First-principles data

Task: estimate the DD-PBE0 on HSE06 geometries result for Fe incorporated on the Ga sublattice adjacent to interstitial N (Fe_Ga–N_i) in alpha-GaN (charge 0, spin 2, about Cs symmetry, nucleus: Ga with 4 N at 1.93 to 1.96 Å, 3.18 Å from the atom with the most spin, mean of 2 alike) (remark: the isotropic part lacks core polarization).
Answer: A_iso(⁶⁹Ga) 6.43 MHz and axial hyperfine coupling constant b of ⁶⁹Ga (with A∥ = a + 2b) 0.97 MHz

Q: What does PBEsol on HSE06 geometries give for C incorporated on the As sublattice adjacent to a Ga antisite on the As site (C_As–Ga_As) in zinc-blende GaAs in F-43m, no. 216 (charge 0, spin 1/2, about Cs symmetry, nucleus: Ga with 4 As at 2.45 to 2.46 Å, 6.17 Å from the atom with the most spin, mean of 2 alike) (remark: probably depends on the cell's size; the isotropic part lacks core polarization)?
A: The A_iso(⁶⁹Ga) is 17.0 MHz and the axial hyperfine coupling constant b of ⁶⁹Ga (with A∥ = a + 2b) is 5.46 MHz.

Task: estimate the r²SCAN on HSE06 geometries result for Al on Ga's site next to Mg on Ga's site in β-Ga2O3 in C2/m (charge 0, spin 1/2, on the Ga site with 6 O at a mean 2.00 Å and the Ga site with 6 O at a mean 2.00 Å, about C1 symmetry, nucleus: Ga with 4 O at 1.81 to 1.86 Å, 3.23 Å from the atom with the most spin) (remark: the isotropic part lacks core polarization; in a test radical the isotropic part was over 25% off the all-electron value).
Answer: A_iso(⁶⁹Ga) -16.1 MHz and axial hyperfine coupling constant b of ⁶⁹Ga (with A∥ = a + 2b) 0.67 MHz